tetragonal Ag2MgGeS4 (#82), Al(Ge)
functional: r2SCAN with HSE06 band edges
(0/-) level relative to the valence band maximum: 0.25 eV
(0/-) level's depth below the conduction band minimum: 2.18 eV

orthorhombic lead tetraborate (#31), F(O), Wyckoff position 2a (0, 0.76, 0.39)
functional: HSE06
remark: further charges may be stable
(+/-) level relative to the valence band maximum: 4.90 eV
(+/-) level's depth below the conduction band minimum: 0.72 eV

tetragonal ordered In0.5Ga0.5As (#115), interstitial Zr (Zr(i)) diffusion, ordered zinc-blende, q = +2
functional: HSE06
migration energy barrier Em parallel to the (0 0 1) plane: 1.15 eV

Ag2Ti4O9 (C2/m), F on O's site, site 4i at 0.48 0 0.14
functional: r2SCAN with HSE06 band edges
remark: further charges may be stable
(+/0) level relative to the valence band maximum: 2.60 eV
(+/0) level's depth below the conduction band minimum: 0.57 eV